Simulation summary

WPd9Cu2 (P4/mmm) / DFT-r2SCAN / optical reflectivity R at 450 nm: 61 % / optical reflectivity R at 550 nm: 63 % / optical reflectivity R at 633 nm: 67 % / optical reflectivity R at 650 nm: 67 %